Simulation summary

| Formula | Space group | System | Theory | Longest P bond length in the first coordination shell [Å] | Dilatation ΔV/V [%] |
|---|---|---|---|---|---|
| GaAl2P3 (gallium aluminum phosphide) | Imm2, no. 44 | at 8 GPa | DFT (r2SCAN) | 2.309 | -7.302 |